DFT results

gaseous SiMeF2, name: difluoro(methyl)silicon by ωB97M-V without VV10//ωB97X-D3(BJ) (remark: not checked against measurements) → mean static electronic polarizability 6.21 Å³
the gas-phase dissociation OsOF4⁺ → OsF4 + O⁺ by ωB97M-V//ωB97X-D3(BJ) (remark: not checked against measurements; far from the other functionals; a ground state's spin is unsure) → dissociation energy at 0 K 7.16 eV
O interstitial defect in amorphous InGaZnO4, cooling rate = 270 K/ps, at a site where it rests at charge 0 as a peroxide ion, with O bonded to In at 2.17 Å, In at 2.23 Å, In at 2.24 Å, and O bonded to Ga at 1.90 Å, In at 2.25 Å by DFT-HSE06 (remark: a learned potential made the glass; not checked against measurements, and a related check on crystals missed; the RPA puts such levels lower in energy; one site in one model) → transition level below conduction band (0/-2) 1.07 eV
a-InZnO (In:Zn = 1:3), In atom (bonded to 5 O at 2.06 to 2.16 Å), undefected host, quenched structure no. 4 by r²SCAN with semicore states (remark: such values missed their lab check, which had only other elements; a learned potential made the glass) → quadrupole coupling C_Q of ¹¹⁵In 281 MHz
bare Co(0001), C atom (in C4H4S; bonded to H and C, and to 3 Co of the surface) of reacted thiophene (rearranged), coverage 1.19 per nm² by r²SCAN+rVV10 (remark: other products may be lower) → bond length C-H 1.13 Å, bond length C-C 1.41 Å, shortest bond length C-Co (to the surface) 1.96 Å, longest bond length C-Co (to the surface) 2.06 Å, height above the adsorbate-free surface's top heavy atom 1.5 Å
transition state for SiCl3(CH2CH2CH3) + Si(NH2)4 → SiCl2(NH2)(CH2CH2CH3) + SiCl(NH2)3 in the gas phase, singlet path; second reactant: a molecular model of an amino group; surface modeled: silicon nitride by ωB97X-D3(BJ) → magnitude of the imaginary frequency 106 cm-1, total Hirshfeld charge on the first reactant's atoms -0.23 e
amorphous HfO2 with 6.7 OH per 100 Å² of surface, reaction MoO2Cl2 → MoO2Cl* + Cl* at a full inhibitor layer of ethanol (bound by EtOH + OH* → C2H5O* + H2O; 5.9 per nm²), 1.19 nm² supercell, gas pressure 10 Pa by transition-state theory on rev-vdW-DF2//r²SCAN+rVV10 (remark: not checked against measurements; one patch of a glass that a learned potential made; the product can fall back, so it assumes a further step that takes 1 s; with estimated vibrations) → log10 of the net rate per site in s⁻¹, ignoring competing reactions (250 °C) -21.4, log10 of the net rate per site in s⁻¹, ignoring competing reactions (400 °C) -19.7, log10 of the net rate per site in s⁻¹, ignoring competing reactions (550 °C) -18.6
amorphous Ta2O5 with 4.7 OH per 100 Å² of surface, bis(ethylcyclopentadienyl)ruthenium adsorbed, surface cell area 1.27 nm² by transition-state theory on ωB97M-V//r²SCAN+rVV10 (remark: not checked against measurements; one patch of a glass that a learned potential made; the slab has a lower form) → Arrhenius activation energy of molecular desorption (250 °C) 1.36 eV, log10 of the rate constant of molecular desorption in s⁻¹ (150 °C) 1.5, log10 of the rate constant of molecular desorption in s⁻¹ (250 °C) 4.6, log10 of the rate constant of molecular desorption in s⁻¹ (350 °C) 6.7, log10 of the rate constant of molecular desorption in s⁻¹ (450 °C) 8.2
outward H diffusion at IrSi(011) (Si-terminated), axes b < a < c, the most weakly bound atom of an adsorbed layer of 10.2 H atoms/nm² (8 per cell), with the others left on the surface, from its most stable site 2.15 to 4.3 Å deep to that up to 2.15 Å deep by RPBE on rescaled rev-vdW-DF2 geometries (remark: not checked against measurements; a whole plane shifted sideways, so it may depend on the slab's size) → overall barrier (without zero-point energy) 0.42 eV
the reaction Ir(cyclo[C(CH2)CHCHCHCH])(cod)* → Ir(cod)* + cyclo[C(CH2)CHCHCHCH]* on Ir(111), cod: 1,5-cyclooctadiene by RPBE//rev-vdW-DF2 (remark: this method puts whole depositions too far uphill) → reaction energy (each species adsorbed separately) -0.85 eV
gaseous SiF2(NH3), name: amminedifluorosilicon by PBE0-D3(BJ)//ωB97X-D3(BJ) (remark: not checked against measurements) → vertical ionization energy 8.67 eV, adiabatic ionization energy 7.87 eV
reaction MoO2(acac)2(g) + 6 SiH(CH3)3(g) → Mo(s) + 6 Si(CH3)3(OH)(g) + 5/2 CHCCCH(g) + 9/2 H2(g), acac: acetylacetonate by ωB97M-V with measured sublimation enthalpies (remark: this method missed its lab check) → reaction enthalpy at 298 K 3.94 eV
H/GaN(0001), with the reaction site excluded from the H coverage, reaction Cl* + H* → HCl(g) (recombinative desorption) at two neighbouring top atoms (Ga-Cl and Ga-H), 75% H coverage of the top-layer atoms, lateral cell area 1.05 nm² by RPBE//r²SCAN+rVV10 (remark: not checked against measurements) → reaction energy (to the separated products) 2.83 eV
tetragonal (P42/nmc) HfO2 with Te on 3.12% of the cation sites, stress-free, one quasi-random Hf31TeO64 cell by DFT-r2SCAN (remark: the same calculation in r2SCAN+rVV10 missed its lab check; the tetragonal cell is distorted, and is tetragonal only on average; the cell is held, and may deform if free; linear only in small fields; functionals disagree widely) → mean static permittivity (at fixed strain) 36.5, lowest principal static permittivity (at fixed strain) 20.9, middle principal static permittivity (at fixed strain) 37.3, highest principal static permittivity (at fixed strain) 51.3
CH3N* → CH3* + N* on Al/Co-terminated CoAl(110) by harmonic transition-state theory on optB88-vdW//rev-vdW-DF2 (remark: the same calculation in rev-vdW-DF2 missed its lab check on barriers) → log10 of the forward rate constant in s⁻¹ (200 °C) -4.2, log10 of the forward rate constant in s⁻¹ (300 °C) -1.1, log10 of the forward rate constant in s⁻¹ (400 °C) 1.1, log10 of the backward rate constant in s⁻¹ (300 °C, per site at unit coverages) -1.4
two-atom system of uncharged Cl and Ta in free space, lowest-energy state found, with respect to the isolated atoms by scalar-relativistic ωB97M-V (remark: not checked against measurements) → interaction energy (0.3 Å apart) 7248.8 eV, interaction energy (0.35 Å apart) 4841.4 eV, interaction energy (0.4 Å apart) 3350.7 eV, interaction energy (0.45 Å apart) 2359.0 eV, interaction energy (0.5 Å apart) 1688.0 eV, interaction energy (0.6 Å apart) 922.5 eV